First-principles data

DFT (r2SCAN) predicts that a Ti atom (bonded to 1 O at 1.95 Å, 1 C at 2.06 Å and 4 Al at 2.79 to 3.04 Å; in the electrode's outer plane) in a stack of Ti$_{3}$AlC(001)/amorphous HfO$_{2}$/Ti$_{3}$AlC(001) (remark: one small model of the interface; the stack's own moments are left out) has a Bader atomic charge Q$_{B}$(Ti) in the electronic ground state of 1.22 e. DFT (r2SCAN) gives Ti replacing Al at an intrinsic superlattice stacking fault with (111) fault plane in scandium trialuminide (Al$_{3}$Sc) (Pm$\bar{3}$m, #221) (displacement vector 1/3[$\bar{1}$$\bar{1}$2]) a Bader charge of Ti at the site nearest the fault plane of 0.65 e, a d$_{NN}$(Ti), site closest to fault plane of 2.817 angstrom, a titanium Bader net charge away from the fault (bulk-like site) of 0.70 e, a shortest bond length of Ti in the bulk-like region away from the fault of 2.856 angstrom and a defect relaxation volume away from the fault, in the bulk-like region of 5.8 Å^3. r2SCAN on r2SCAN+rVV10 geometries gives a surface Ti atom (bonded to 5 N, and to Sn of the adsorbate; 0.1 Å below the adsorbate-free surface's top heavy atom) beside reacted Sn(NMe2)4 (split into C6H18N3Sn (on Ti) and C2H6N (on Ti)) on clean (100) surface of TiN (surface concentration Γ = 0.86 nm⁻²) (remark: other products may be lower) a Bader effective charge of titanium in the ground state of 1.77 e and a net Bader charge of the core-ionized titanium atom, core-hole charge included of 1.39 e. DFT (r2SCAN) gives Ti migration by the vacancy mechanism in Rh (Fm-3m) (on Rh's site, paired with a vacancy of Rh) a q$_{Bader}$(Ti) at the transition state of 1.51 e, a Ti magnetic moment at the saddle point of 0.0 μB, a saddle-point relaxation volume of -1.1 Å^3 and a minimum Ti-Rh distance at the transition state of 2.36 angstrom.